## a-InGaZnO4 at a low density of 4.75 g/cm³, In atom (bonded to 5 O at 2.04 to 2.32 Å), defect-free, quenched sample 4
HSE06 on r2SCAN geometries results
remark: such values missed their lab check, which had only other elements; a learned potential made the glass; the sign means little, as η is near 1
¹¹⁵In NMR quadrupolar coupling parameter C_Q: -329 MHz